First-principles data

Calculations on In₃B₃P₅As (P3m1, no. 156) (+2% uniaxial strain along [0001]) with DFT-PBE yield a DOS within ~0.4 eV of EF of 0.141 states/eV per atom, an elastic strain energy of 4.817 meV atom⁻¹ and a σ_uniaxial (tensile > 0) of 4.008 GPa. Calculations on Nb₂CN (Fd-3m, no. 227) with optB86b-vdW yield a DOS within ~0.4 eV of EF of 0.362 states/eV per atom. Calculations on RuCo₃Si₈ (C2/m, no. 12) (at 10 GPa) with DFT-PBE yield a DOS within ~0.4 eV of EF of 0.393 states/eV per atom. With DFT-PBEsol, we obtain for TiTa₂NbCo₈ (R3m, no. 160) a DOS within ~0.4 eV of EF of 1.411 states/eV per atom, a degree of spin polarisation around EF of -6.00 % and a maximum atom-resolved spin moment of 0.220 Bohr magnetons. Calculations on Si₁₁C (Pm, no. 6) (-1% biaxial strain in the (001) plane) with DFT-r2SCAN yield a DOS within ~0.4 eV of EF of 0.047 states/eV per atom, an elastic strain energy of 2.889 meV atom⁻¹ and an average in-plane stress (σxx + σyy)/2 (tensile > 0) of -2.519 GPa. With PBE+rVV10L, we obtain for ordered Ge₁.₂₅Si₀.₇₅C (Pm, no. 6) a DOS within ~0.4 eV of EF of 0.072 states/eV per atom. Calculations on Co₂NiSi₆ (Cmcm, no. 63) with DFT-PBEsol yield a DOS within ~0.4 eV of EF of 0.261 states/eV per atom and a total energy with respect to the I4/mmm-ordered phase of -3.314 meV atom⁻¹. With DFT (LDA), we obtain for ZrI₅ (Cmcm, no. 63) a DOS within ~0.4 eV of EF of 0.528 states/eV per atom. Calculations on Ti₅Ge₃ (P6₃/mcm, no. 193) (-1% biaxial strain in the (0001) plane) with DFT-PBEsol yield a DOS within ~0.4 eV of EF of 0.731 states/eV per atom, an elastic strain energy of 4.599 meV atom⁻¹ and an average in-plane stress (σxx + σyy)/2 (tensile > 0) of -3.904 GPa. Calculations on VCo₂NiSi₂ (Pmn2₁, no. 31) (at 6 GPa) with DFT-PBE yield a DOS within ~0.4 eV of EF of 0.959 states/eV per atom. Calculations on ordered CaMg₁.₇₅Zn₀.₂₅ (Amm2, no. 38) (+2% biaxial strain in the (001) plane, other dimensions held) with DFT (LDA) yield a DOS within ~0.4 eV of EF of 0.664 states/eV per atom and an average in-plane stress (σxx + σyy)/2 (tensile > 0) of 1.669 GPa. Calculations on NaNbOH3 (P-1) (at 3 GPa) with RPBE yield a DOS within ~0.4 eV of EF of 0.158 states/eV per atom. With DFT-PBEsol, we obtain for perovskite SrCoO₃ (no spin) (remark: doubtful) a DOS within ~0.4 eV of EF of 1.294 states/eV per atom. Calculations on Fe (I4/mmm, no. 139) (-2.4% biaxial strain in the (110) plane) with DFT-PBE yield a DOS within ~0.4 eV of EF of 1.319 states/eV per atom, a frequency of the highest optical mode at Γ in the computed cell of 276.1 cm-1, a maximum atom-resolved spin moment of 1.448 Bohr magnetons, an elastic strain energy of 9.050 meV atom⁻¹ and an average in-plane stress (σxx + σyy)/2 (tensile > 0) of -6.020 GPa. Experiment gives unstrained Fe (γ, Fm-3m) an ordered moment of 0.7 μB (for Fe, neutron diffraction). Calculations on V₅B₂Si (I4/mcm, no. 140) (+1.6% biaxial strain in the (100) plane) with r2SCAN+rVV10 yield a DOS within ~0.4 eV of EF of 0.442 states/eV per atom. With vdW-DF2, we obtain for ordered WTiSe₀.₅Te₃.₅ (P3m1, no. 156) a DOS within ~0.4 eV of EF of 0.400 states/eV per atom. Calculations on RuCo₂NiSi₈ (R3m, no. 160) (-3% uniaxial strain along [1-100], other dimensions held) with DFT-PBE yield a DOS within ~0.4 eV of EF of 0.309 states/eV per atom, an elastic strain energy of 10.11 meV atom⁻¹ and a σ_uniaxial (tensile > 0) of -8.025 GPa. With revPBE, we obtain for HfTa2C3 (P-3m1) a DOS within ~0.4 eV of EF of 0.283 states/eV per atom. With DFT-r2SCAN, we obtain for HfMo₂N₃ (P-6m2, no. 187) (+2.4% biaxial strain in the (0001) plane) a DOS within ~0.4 eV of EF of 0.426 states/eV per atom, an elastic strain energy of 19.13 meV atom⁻¹ and an average in-plane stress (σxx + σyy)/2 (tensile > 0) of 11.31 GPa. Calculations on CuAl₅ (R-3c, no. 167) (on the lattice of MoAl5) with DFT-PBE yield a DOS within ~0.4 eV of EF of 0.415 states/eV per atom. With DFT-PBEsol, we obtain for NbTi₃O₈ (C2/m, no. 12) (+2.4% biaxial strain in the (100) plane, other dimensions held) (remark: doubtful: the average over energy may be far from the value at the Fermi level itself, and can even change the other way) a DOS within ~0.4 eV of EF of 0.374 states/eV per atom. With DFT-PBE, we obtain for WTiO₄ (Pmn2₁, no. 31) (+1.2% shear strain between [010] and [001]) (remark: doubtful: the average over energy may be far from the value at the Fermi level itself, and can even change the other way) a DOS within ~0.4 eV of EF of 0.422 states/eV per atom. Calculations on Hf₅ZrN₆ (P-62m, no. 189) (+0.75% uniaxial strain along [0001]) with DFT-PBEsol yield a DOS within ~0.4 eV of EF of 0.272 states/eV per atom. With DFT-PBEsol, we obtain for Ti₃Nb₂Cr₃N₈ (Pm, no. 6) (+2.4% biaxial strain in the (010) plane) a DOS within ~0.4 eV of EF of 0.455 states/eV per atom, a degree of spin polarisation around EF of 1.95 %, a maximum atom-resolved spin moment of 1.939 Bohr magnetons, an elastic strain energy of 16.75 meV atom⁻¹ and an average in-plane stress (σxx + σyy)/2 (tensile > 0) of 11.71 GPa. With DFT-r2SCAN, we obtain for Zr₂Mo₂C₃Si (P6₃mc, no. 186) (+1.5% uniaxial strain along [1-100], other dimensions held) a DOS within ~0.4 eV of EF of 0.366 states/eV per atom, an elastic strain energy of 3.472 meV atom⁻¹ and a σ_uniaxial (tensile > 0) of 5.613 GPa. Calculations on hexagonal Mg₂Ni (+1% biaxial strain in the (11-20) plane) with DFT-PBEsol yield a DOS within ~0.4 eV of EF of 0.506 states/eV per atom, an elastic strain energy of 1.456 meV atom⁻¹ and an average in-plane stress (σxx + σyy)/2 (tensile > 0) of 1.391 GPa. Calculations on TaSnMo₂Se₈ (P-6m2, no. 187) with DFT-r2SCAN yield a DOS within ~0.4 eV of EF of 0.346 states/eV per atom. Calculations on Ti5VO10 (Amm2) with DFT-PBE yield a DOS within ~0.4 eV of EF of 0.533 states/eV per atom, a degree of spin polarisation around EF of 68.96 % and a maximum atom-resolved spin moment of 2.259 Bohr magnetons. Calculations on CsCl-type MnZn (+1.6% biaxial strain in the (001) plane) with PW91 yield a DOS within ~0.4 eV of EF of 0.619 states/eV per atom and a maximum atom-resolved spin moment of 3.358 Bohr magnetons. When unstrained Mn0.50Zn0.50 (alloy, β1, CsCl type, Pm-3m) is measured, the ordered moment is 3.4 μB (for Mn, canted, total Mn moment, neutron diffraction). With DFT-PBE, we obtain for SiSn (P-3m1) a DOS within ~0.4 eV of EF of 0.160 states/eV per atom. With DFT-r2SCAN, we obtain for ordered HfTa₀.₅Nb₀.₅N₂ (P-6m2, no. 187) (P-6m2 order with 40% unlike pairs) a DOS within ~0.4 eV of EF of 0.343 states/eV per atom and an energy per atom referenced to the P3m1-ordered phase with 20% unlike pairs of 8.514 meV atom⁻¹. With DFT-PBE, we obtain for ScTaMn4 (P-6m2) (+1.6% biaxial strain in the (0001) plane) a DOS within ~0.4 eV of EF of 1.305 states/eV per atom.